With PBE0-D3(BJ)//ωB97X-D3(BJ), we obtain for the gas-phase protonolysis of the Cp ligand of Ir(cod)Cp by CH3OH, forming Ir(CH3O)(cod) and CpH (cod: 1,5-cyclooctadiene) (remark: the same calculation in ωB97M-V missed its lab check on transition metals' reaction enthalpies) an enthalpy of reaction at 298 K of 186.5 kJ/mol.
With r2SCAN+rVV10, we obtain for one N2 molecule in GeO2 (amorphous) (lowest-energy site in one cell, centered 2.89 Å from the nearest atom of the pristine glass, shortest contact N–O 2.94 Å) (remark: not checked against measurements; a learned potential made the glass) an insertion energy (from the gas phase, negative when bound) of -0.26 eV and an E_sol(with ZPE) − E_sol(without ZPE) of 0.03 eV.
With DFT (r2SCAN), we obtain for near-interfacial nitrogen vacancy in the Si3N4/GaN(1-100) system (0.5 angstroms inside the GaN from interface 2, at a site with 3 Ga and 1 Si bonds) (remark: one site in one model; shallow levels aren't counted; includes a wider rearrangement of the stack) an equilibrium trap charge state with the Fermi level at Ev of GaN of 3 e and a stable charge state at the CBM of GaN of -1 e.
Calculations on Fe_3/1T-HfS2 (monolayer) (minimum-energy piled-up or vertical arrangement) with r2SCAN+rVV10 (remark: the heaped form may be barely stable, or a saddle) yield a shortest Fe-Fe distance in the cluster of 2.23 Å, a distance to the nearest surface S atom of 2.22 Å, a Bader net charge on the supported cluster (positive = electron-deficient) of 0.99 e, a Hirshfeld-partitioned net spin moment on the supported cluster of 8.8 μB and an energy to detach the cluster from the support with its shape held frozen (positive if bound) of 3.66 eV.
Calculations on a hydroxyl's O at an O vacancy holding two H (charge +2) in non-crystalline In–Ga–Zn oxide with [In]:[Ga]:[Zn] = 1:3:6 with LAK ΔSCF on r2SCAN geometries (remark: a learned potential made the glass; some sites aren't minima in HSE06; some sites include a lasting rearrangement of the glass) yield a 1σ spread of the O 1s core-level binding-energy shift over 8 sites of 0.42 eV.
With DFT (r2SCAN), we obtain for a N–La defect pair (N_O–La_Zr) in baddeleyite (ZrO2) (lowest-energy configuration for each charge state) (remark: the supercell may bias an open shell's anisotropy; not checked against measurements) a min eig(Pij), elastic dipole tensor, q = +1, EF − E_VBM = 0 (positive for expansion) of 13.3 eV, an intermediate principal component of the defect elastic dipole in charge state +1, Fermi energy at the valence-band maximum, positive for a defect that expands the host of 21.7 eV and a most positive principal value of the elastic dipole tensor for charge state +1, Fermi level pinned at the VBM (positive for an expansive defect) of 27.5 eV.
With DD-r2SCAN, we obtain for an Y–Hf defect pair (Y_Al–Hf_Al) in alpha-Al2O3 (R-3c) (lowest-energy configuration for each charge state) (remark: not checked against measurements) a transition level ε(+/0) measured from the VBM of 7.63 eV, a linear pressure coefficient of ε(+1/0) − E_VBM of 14 meV/GPa and a linear pressure coefficient of E_CBM − ε(+1/0) of 37 meV/GPa.
With r2SCAN with HSE06 band edges, we obtain for a Nb-on-Mg substitution (Nb_Mg) in MgAl2O4 spinel a no-phonon line energy for hole trapping by the defect in charge state +1 of 3.89 eV, a lattice reorganization energy λ (h⁺ capture, initial q = +1) of 1.25 eV, a mean phonon energy ħω for hole capture at q = +1 of 88 meV, a lower bound on the HR factor for hole capture at charge +1 of 14.2, a classical activation energy for non-radiative capture of a hole by the defect with charge +1 of 1.40 eV and a FWHM at 300 K of the luminescence from hole capture by a centre of charge +1 of 0.81 eV.
With HSE06-D3(BJ) on r2SCAN+rVV10 geometries, we obtain for a bilayer of α-In2Se3-type Al2Te3 (fourfold side down) in AbBcA AbBcA stacking (stacking sequence read from the bottom up, capital letters denote anions) (remark: not checked against measurements; rough, as the gap is nearly or fully closed) a potential step ΔV (upper minus lower vacuum) of -2832.7 mV.
With RPBE//rev-vdW-DF2, we obtain for the reaction Zr(CH3O)(MeCp)* → Zr(MeCp)* + CH3O* on Si-terminated ZrSi2(021) (axes c < a < b) (remark: this method puts whole depositions too far uphill) a reaction energy for separately adsorbed reactants and products of -0.42 eV.
With r2SCAN + Landauer transport, we obtain for the bcc Mo(001) / Cu-terminated θ-CuAl2(001) junction (bottom layer named first, 4:1 surface-cell coincidence, residual strain ≤ 2.5%, close-packed rows at 45° to those of the preceding crystal) (remark: this method missed its lab check on sharp joins of pure metals; an idealized interface; a layer is distorted or partly rebuilt; it has moments that may be an artifact; a lower structure may exist) an AR of 3.91 fΩ m², an average electron reflection coefficient, incident from the bottom Mo of 83.8 %, a mean interface reflection probability for electrons from the upper CuAl2 of 80.2 % and an area-normalized Landauer conductance of 0.2097 ×10¹⁵ S/m².
Calculations on a N–N defect pair (N_i–N_C) in 4H-SiC (cubic-like C lattice site (k), N↑ − N↓ = 1 at charge +1 and 0 at charge 0 (moments in μB), local-minimum but not lowest-energy structure at charge 0) with HISS (remark: it has rearranged away from the named sites; such values missed their lab check) yield a relaxation energy in charge state +1, from the equilibrium geometry of charge state 0 of 1.43 eV, a HR factor, q = +1, starting at the q = 0 geometry of 26, a 1D effective phonon energy ħΩ, charge +1, +1/0 CCD of 53 meV, a relaxation energy in charge state 0, from the equilibrium geometry of charge state +1 of 1.10 eV, a HR factor, q = 0, starting at the q = +1 geometry of 18 and a 1D effective phonon energy ħΩ, charge 0, +1/0 CCD of 58 meV.
With DD-PBE0 on HSE06 geometries, we obtain for a Sr–Nb defect pair (Sr_Hf–Nb_Hf) in baddeleyite-type HfO2 (charge 0, spin 1/2, about C1 symmetry, nucleus: Hf with 7 O at 2.03 to 2.22 Å, 3.08 Å from the atom with the most spin) (remark: this charge is never the stable one; the isotropic part lacks core polarization) a ¹⁷⁷Hf Fermi contact hyperfine interaction of -6.89 MHz and a ¹⁷⁷Hf dipolar HFC A_dip (A∥ = A_iso + 2A_dip) of -0.32 MHz.
With DFT (r2SCAN), we obtain for the Si-O pair (Si on Cu's site and interstitial O) in CuAl2 (I4/mcm) (θ phase structure, 96-site supercell, 5.62 Å apart, sharing no host neighbours, O beside 4 Al) a minimum O-Al distance of 1.92 Å.
With ωB97X-D3(BJ), we obtain for the silylation channel of the gas-phase CuI + SiH2Cl2 reaction leading to Cu(SiHCl2) + HI a Δ‡S at 298 K and 1 bar (singlet PES, referenced to separated reactants) of -127.2 J/(mol K) and a ZPE contribution to ΔH‡ relative to the separated reactants on the singlet surface of -7.3 kJ/mol.
With a mean-field microkinetic model on rev-vdW-DF2 (worse than guessing on published processes), we obtain for thermal ALD of Mo on Mo(111) from MoOCl4, then B2H6 (doses: 10 Pa for 2 s then 100 Pa for 10 s, with 5 s purges) (remark: this model missed its lab check; saturation is unsure, as dense layers rebuild the surface; by-products leave only because the model's crowding weakens their binding; self-limited growth, with solid MoB favoured) a net Mo loading per cycle at T = 200 °C of 0.30 atoms/nm².
With DD-PBE0 on HSE06 geometries, we obtain for a Si–F defect pair (Si_La–F_O) in hexagonal La2O3 (charge +1, spin 1/2, on the O site with 6 La at a mean 2.73 Å, about C1 symmetry, nucleus: La with 7 O at 2.33 to 2.77 Å, 6.69 Å from the atom with the most spin) (remark: this charge is never the stable one; the cell is far too small for this state) a site spin magnetisation (Voronoi-cell integration) of 0.005 electrons.
With DFT (r2SCAN), we obtain for an O atom (bonded to 3 In and 1 Zn; 3.49 Å from the defect) at interstitial H (charge +1; as a hydroxyl; nearest metals In at 2.6 Å, Zn at 2.7 Å, In at 2.8 Å, Zn at 2.9 Å and In at 3.0 Å) in non-crystalline In–Ga–Zn oxide with [In]:[Ga]:[Zn] = 1:2:1 (remark: such values missed their lab check; a learned potential made the glass) a ¹⁷O quadrupolar coupling constant C_Q of 4.00 MHz and a quadrupolar asymmetry of 0.42.
Calculations on zinc blende AlN with In on 8.33% of the cation sites and Y on 8.33% of the cation sites (stress-free, one quasi-random Al40In4Y4N48 cell) with DFT-PBEsol (remark: the same calculation in HSE06 missed its lab check) yield a calculated energy band gap (counting any defect levels) of 2.84 eV.
Calculations on an O atom (neighbours Ga at 1.84 Å (which has 4 O), Ga at 1.91 Å (4 O), Ga at 1.94 Å (3 O); 2.43 Å from the defect) at an O vacancy (charge 0; the missing O was bonded to 2 In and 1 Ga; nearest metals Ga at 1.4 Å, In at 2.1 Å, In at 2.5 Å, Ga at 2.9 Å and Ga at 3.3 Å) in amorphous In-Ga-O with In:Ga = 1:2 (1 eV broadening, energies calibrated against the measured ZnO peak) with r2SCAN with half a core hole (remark: not checked against measurements; a learned potential made the glass) yield a height of the only peak in the O K-edge absorption cross-section of 1.31 Mb.
Calculations on the gas-phase ligand-exchange reaction SnH2(CH3)2 + AlH3 → SnH3(CH3) + AlH2(CH3) with PW6B95-D3(BJ)//ωB97X-D3(BJ) (remark: not checked against measurements) yield an enthalpy of reaction at 298 K of -22.2 kJ/mol.
With r2SCAN with semicore states, we obtain for the 98 O atoms in non-crystalline In–Ga–Zn oxide with [In]:[Ga]:[Zn] = 3:1:1 (no defects, quench #8) (remark: such values missed their lab check; a learned potential made the glass) a mean absolute ¹⁷O quadrupolar coupling constant C_Q over all sites of 3.56 MHz, a mean absolute ¹⁷O C_Q of the 42 OM3 sites (M = metal) of 4.72 MHz and a mean absolute ¹⁷O C_Q of the 53 OM4 sites (M = metal) of 2.65 MHz.
Calculations on a neutral Se atom on P's site in H-covered GaP(001), 2×2 reconstructed (one hydrogen atom per dimer, 1.18 nm² surface cell) with HSE06-D3(BJ)//r2SCAN+rVV10 (remark: r2SCAN+rVV10 missed its lab check; includes a rearrangement of the surface; its electronic state is in doubt) yield a segregation energy from the ninth atomic layer to the top atomic layer (a covered site) (negative if favourable) of -0.59 eV and a segregation energy from the ninth atomic layer to the top atomic layer (a threefold site next to one anion) (negative if favourable) of -1.18 eV.
With r2SCAN with HSE06 band edges + a polaron self-interaction correction, we obtain for a Ca-on-Al substitution (Ca_Al) in rhombohedral perovskite LaAlO3 (remark: r2SCAN misplaces the host's 4f levels; the host's gap may be too narrow; this method missed its lab check) an acceptor ionization energy (0/-) of 0.91 eV and a transition level ε(0/-) measured down from the CBM of 4.41 eV.
With PBE0-D3(BJ) on r2SCAN+rVV10 geometries, we obtain for the reaction B-O + H2S → B-SH + H-O of one molecule with one B-O bond in BPSG (Si28B6P4O75 model, Si:B:P = 14:3:2) (local environment of one typical 1.38 Å bond: 3 O around the attacked B, 1 B and 1 P around the departing O, with a 142° bond angle at the latter) (remark: the same calculation in r2SCAN+rVV10 missed its lab check on reaction energies; the glass is a bond-switching model) a product-state energy with the free molecule plus empty glass as the zero of energy (negative = more stable) of 0.86 eV.
Calculations on a wurtzite Al0.67Sc0.33N(0001) capacitor with short-circuited Pt(111) electrodes (8 cation planes thick, ordered alloy with zigzag chains of the rarer cation, fcc Pt strained to fit the film, single domain, with 1/3 F added for each outermost cation at its top interface, at the bottom electrode) with RPBE on r2SCAN+rVV10 geometries (remark: the same calculation in r2SCAN+rVV10 missed its lab check; an interface reacted; includes any change in the interface's bonding) yield a ΔΦB for electrons (P away from electrode − P toward electrode) of -0.43 eV.
With r2SCAN ΔSCF on r2SCAN+rVV10 geometries, we obtain for a C atom (in C12H29N3Ta; bonded to 3 H and C; 1.6 Å above the adsorbate-free surface's top heavy atom; one of 2 alike) of reacted Ta(NtBu)(NEt2)3 (split into C12H29N3Ta (on Si) and C4H10N (on Si)) on bare Si(100) in the p(2×2) buckled-dimer reconstruction (adsorption density 0.42 nm⁻²) (remark: its lab check passed, but had no case like this; other products may be lower) a C 1s binding energy (referenced to the vacuum level of the adsorbate-free surface, calibrated to one measured line) of 289.58 eV.
Calculations on an In atom (bonded to 6 O at 2.15 to 2.52 Å) in amorphous In-Ga-O with In:Ga = 2:1 (no defects, quench #3) with LAK on r2SCAN geometries (remark: such values missed their lab check, which had only other elements; a learned potential made the glass; the sign means little, as η is near 1) yield a C_Q(¹¹⁵In) of 133 MHz.
With HSE06 on r2SCAN geometries, we obtain for a Ga atom (bonded to 4 O; 2.93 Å from the defect) at an O vacancy (charge +2; the missing O was bonded to 1 Ga and 2 Zn; nearest metals Ga at 2.3 Å, Zn at 2.4 Å, Zn at 2.9 Å, Ga at 2.9 Å and Ga at 3.1 Å) in amorphous Ga-Zn-O with Ga:Zn = 1:1 (remark: such values missed their lab check; a learned potential made the glass) a ⁷¹Ga NMR quadrupolar coupling parameter C_Q of 6.3 MHz.
With r2SCAN molecular dynamics, we obtain for a struck As lattice atom in AlAs (F-43m) (PKA bonded to 4 Al, 144-atom supercell, T = 0 K, recoil about 3° off [111] and 68° from the direction to a bonded neighbor, impact parameter 2.1 Å with the Al atom 4.2 Å ahead) (remark: not checked against measurements; the damage lies in a narrow window, as a stronger kick left none; from the kinematics of one head-on collision with a free atom) a kinematic threshold energy Eth of incident Xe ions for any lasting lattice damage of 14.8 eV and a minimum electron kinetic energy to reach the recoil threshold for any residual lattice damage of 349 keV.
With hybrid DFT (HSE06), we obtain for an O vacancy near the interface of Al2SiO5 on GaN(0001) (5.0 Å into the amorphous Al2SiO5 from interface 1, the Ga face, (0001), of GaN against Al2SiO5, at a site bonded to 2 Al + 1 Si) (remark: one site in one model; one charge is only metastable; not converged with the cell's size; a lower structure may be missing; this method missed its lab check) a defect transition level (+2/+1) above EV of GaN of 3.36 eV, a (+2/+1) charge transition level below the CBM of GaN of -0.15 eV, an Et − Ev (+2/+1), a-Al2SiO5 of 4.22 eV and a thermodynamic transition level (+2/+1), energy below the conduction band minimum of amorphous Al2SiO5 of 1.49 eV.
Calculations on an O atom (bonded to 2 In and 1 Ga; 3.54 Å from the defect) at an O vacancy (charge 0; the missing O was bonded to 3 In and 1 Zn; nearest metals In at 1.7 Å, Zn at 1.9 Å, In at 2.5 Å, In at 2.6 Å and In at 3.2 Å) in non-crystalline In–Ga–Zn oxide with [In]:[Ga]:[Zn] = 2:1:3 with HSE06 on r2SCAN geometries (remark: such values missed their lab check; a learned potential made the glass; includes a lasting rearrangement of the glass) yield a ¹⁷O quadrupolar coupling constant C_Q of 5.22 MHz.